Simulation summary

α-AlF3(01-12) at its sixfold site, ligand transfer F* + TiCl4 → Cl* + TiFCl3, which hands Cl to a top Al atom (originally bonded to 6 F), 1.92 nm² cell | r2SCAN+rVV10 | interatomic Cl-Al distance in the activated complex (bond made by the reaction): 2.88 Å | interatomic Ti-F distance in the activated complex (bond made by the reaction): 1.76 Å | r(Ti-Cl) at the TS, bond broken: 3.86 Å | r(F-Al) at the TS, bond broken: 2.60 Å | lower bound on the imaginary frequency of the transition state: 72 cm^-1